| formula | symmetry | functional | result |
|---|---|---|---|
| Sc2CoCuGa4 | Amm2 | r²SCAN | interband part of Im ε(ω) at a photon energy of 0.5 eV 38; interband part of Im ε(ω) at a photon energy of 0.75 eV 28; interband part of Im ε(ω) at a photon energy of 1 eV 29; interband part of Im ε(ω) at a photon energy of 1.25 eV 24; interband part of Im ε(ω) at a photon energy of 1.5 eV 29; interband part of Im ε(ω) at a photon energy of 2 eV 22 |
| Ni4Cu3Sn | Pmma | r²SCAN | interband part of Im ε(ω) at a photon energy of 0.5 eV 65; interband part of Im ε(ω) at a photon energy of 0.75 eV 54; interband part of Im ε(ω) at a photon energy of 1 eV 40; interband part of Im ε(ω) at a photon energy of 1.25 eV 32; interband part of Im ε(ω) at a photon energy of 1.5 eV 26; interband part of Im ε(ω) at a photon energy of 2 eV 16 |
| η-carbide W6Fe6C | - | r²SCAN | interband part of Im ε(ω) at a photon energy of 0.5 eV 111; interband part of Im ε(ω) at a photon energy of 0.75 eV 75; interband part of Im ε(ω) at a photon energy of 1 eV 60; interband part of Im ε(ω) at a photon energy of 1.25 eV 45; interband part of Im ε(ω) at a photon energy of 1.5 eV 41; interband part of Im ε(ω) at a photon energy of 2 eV 28 |
| CaPd2Zn3 | P6/mmm | r²SCAN | interband part of Im ε(ω) at a photon energy of 3 eV 6.4; interband part of Im ε(ω) at a photon energy of 5 eV 6.0 |